{"compound": "C14 Laves phase TaFe₂", "system": "(101̄1) surface, outermost layer a half-occupied layer of Ta, subsurface 2 Fe and, on the other side, outermost layer a half-occupied layer of Ta, subsurface TaFe", "method": "DFT-r2SCAN", "mean surface energy γ [J/m²]": 2.98, "average of the principal surface stresses (mean of both faces, tension positive) [N/m]": 1.8}
{"compound": "BaCu₂P₄", "space_group": "Fddd, #70", "system": "(001) surface, outermost layer Ba, subsurface 2 P and, on the other side, outermost layer 2 P, subsurface Cu", "method": "DFT-r2SCAN", "mean surface energy γ [J/m²]": 0.83, "average of the principal surface stresses (mean of both faces, tension positive) [N/m]": 0.4}
{"compound": "AlPS₄", "space_group": "P222, #16", "system": "(001) surface, outermost layer 2 S, subsurface AlP and 2 S", "method": "r²SCAN+rVV10", "mean surface energy γ [J/m²]": 0.11, "average of the principal surface stresses (mean of both faces, tension positive) [N/m]": 0.1}
{"compound": "Nb₅Mn₄P₄", "space_group": "I4/m, #87", "system": "(110) surface, outermost layer a half-occupied layer of P, subsurface Nb and, on the other side, outermost layer a half-occupied layer of P, subsurface NbMnP", "method": "DFT-r2SCAN", "mean surface energy γ [J/m²]": 2.21, "average of the principal surface stresses (mean of both faces, tension positive) [N/m]": 1.9}